Calculated properties

| crystal | system | functional | remark | result |
|---|---|---|---|---|
| a-In–Ga–Zn–O with cation ratio In:Ga:Zn = 1:4:1 | In atom (neighbours O at 2.05, 2.08, 2.12, 2.19 and 2.26 Å; nearest metal Zn at 3.04 Å; 2.79 Å from the defect) at an O vacancy (charge +2; the missing O was bonded to 2 In and 1 Ga; nearest metals In at 2.3 Å, Ga at 2.7 Å, In at 2.8 Å, Ga at 3.1 Å and Ga at 3.3 Å) | DFT-r2SCAN | such values missed their lab check, which had only other elements; a learned potential made the glass | indium-115 quadrupolar coupling C_Q 171 MHz; quadrupolar asymmetry 0.31 |
| amorphous In-Zn oxide (In:Zn = 1:2) | In atom (bonded to 5 O; to 6 O without the defect; 2.32 Å from the defect) at an O vacancy (charge +2; the missing O was bonded to 1 In and 3 Zn; nearest metals Zn at 1.9 Å, Zn at 2.3 Å, In at 2.3 Å, Zn at 2.6 Å and Zn at 2.9 Å) | LAK on r²SCAN geometries | such values missed their lab check, which had only other elements; a learned potential made the glass | indium-115 quadrupolar coupling C_Q -147 MHz |
| a-In-Ga-O (cation ratio In:Ga = 3:1) | In atom (bonded to 5 O; to 6 O without the defect; 2.61 Å from the defect) at an O vacancy (charge +2; the missing O was bonded to 4 In; nearest metals In at 2.1 Å, In at 2.2 Å, In at 2.4 Å, In at 2.6 Å and In at 3.5 Å) | LAK on r²SCAN geometries | such values missed their lab check, which had only other elements; a learned potential made the glass; the structure isn't a minimum in HSE06 | indium-115 quadrupolar coupling C_Q 353 MHz |
| a-In–Ga–Zn–O with cation ratio In:Ga:Zn = 2:1:3 | In atom (bonded to 6 O at 2.05 to 2.48 Å), no defects, quench #7 | r²SCAN with semicore states | such values missed their lab check, which had only other elements; a learned potential made the glass | indium-115 quadrupolar coupling C_Q -368 MHz |
| a-In–Ga–Zn–O with cation ratio In:Ga:Zn = 5:1:6 | In atom (bonded to 6 O; 2.69 Å from the defect) at interstitial H (charge -1; as a hydroxyl; nearest metals Zn at 2.6 Å, In at 2.7 Å, Ga at 2.8 Å, In at 2.9 Å and In at 2.9 Å) | DFT-r2SCAN | such values missed their lab check, which had only other elements; a learned potential made the glass; it may ionize in a larger cell; metals trap two of the electrons, and in HSE06 such forms are almost never as stable as charge +1 | indium-115 quadrupolar coupling C_Q -115 MHz; quadrupolar asymmetry 0.84 |
| a-InGaZnO4 obtained at a quenching rate of 270 K ps⁻¹ | In atom (bonded to 6 O; 3.33 Å from the defect) at an O vacancy with one H 4.6 Å away (charge +1; as H on metal; the missing O was bonded to 1 In and 3 Zn; the metals nearest to the vacant site are Zn at 1.9 Å, Zn at 2.3 Å, In at 2.6 Å, Zn at 2.9 Å and Ga at 3.2 Å) | HSE06 on r²SCAN geometries | such values missed their lab check, which had only other elements; a learned potential made the glass; includes a lasting rearrangement of the glass | indium-115 quadrupolar coupling C_Q 290 MHz |
| amorphous In-Zn oxide (In:Zn = 1:3) | In atom (bonded to 4 O; 2.80 Å from the defect) at interstitial H (charge -1; as a hydroxyl; nearest metals Zn at 2.3 Å, Zn at 2.4 Å, Zn at 2.4 Å, In at 2.7 Å and Zn at 2.8 Å) | DFT-r2SCAN | such values missed their lab check, which had only other elements; a learned potential made the glass; it may ionize in a larger cell; metals trap two of the electrons, and in HSE06 such forms are almost never as stable as charge +1; includes a lasting rearrangement of the glass; the sign means little, as η is near 1 | indium-115 quadrupolar coupling C_Q -162 MHz; quadrupolar asymmetry 0.94 |
| a-In-Zn-O (cation ratio In:Zn = 2:1) | In atom (bonded to 6 O at 2.10 to 2.54 Å), no defects, quench #5 | LAK on r²SCAN geometries | such values missed their lab check, which had only other elements; a learned potential made the glass | indium-115 quadrupolar coupling C_Q 170 MHz |